First-principles data

| Formula | Space group | Case | Functional | Bulk modulus B [GPa] |
|---|---|---|---|---|
| Cu6PdRhN2 | P4/mmm | 1 + 1 superlattice | BLYP | 150 |